compound & space group & method & largest atomic moment [μB] & magnetisation [T] & size of the spin polarisation at Fermi level [%] & lead of parallel spins over the best other order [meV per magnetic atom] \\
\hline
FeBe3Al2 & P6_3/mmc & r2SCAN meta-GGA & 0.96 & 0.00 & 0.00 & -19 \\